Computed values

LaPdAgAu intermetallic (space group R3m, rhombohedral) by r2SCAN => volume 22.3 Å³ per atom